Crystal, Space group, Theory, Remark, Result, measured
tetragonal Ce₂Ho₃Pa₃O₁₆, P4̄m2, HSE06 hybrid DFT, 4f levels left out, theoretical Eg^dir 3.56 eV, -
monoclinic bismuth sesquioxide, C2, r2SCAN meta-GGA, -, theoretical Eg^dir 2.96 eV, "Bi2O3 (β, tetragonal, P-421c): band gap = 2.58 eV"
rhombohedral BiTi₂Ta(PO₄)₆, R3, r²SCANh, -, theoretical Eg^dir 3.02 eV; bandgap calculated with spin–orbit coupling (SOC) 3.05 eV; crystallographic density Dx 3.78 g/cm^3; E_compound − E_competing phases 49 meV per atom, -
orthorhombic BaYHO₂, Imma, r2SCAN meta-GGA, -, theoretical Eg^dir 3.94 eV, -